First-principles data

According to DFT (r2SCAN), Ag2Ga3Al in C2/m has a ρλ product along the least favorable axis of 22.0 ×10⁻¹⁶ Ω m².

According to DFT (r2SCAN), InPd2RhBa8 in P2/m has a ρλ product along the least favorable axis of 79.8 ×10⁻¹⁶ Ω m² and a transport spin polarisation of -6 %.

According to DFT (r2SCAN), Ca2MgCu4 in I4/mcm has a ρλ product along the least favorable axis of 24.5 ×10⁻¹⁶ Ω m².

At the DFT (r2SCAN) level, GaCo5Sc2Si2 in P4/mbm shows a ρλ product along the least favorable axis of 75.8 ×10⁻¹⁶ Ω m².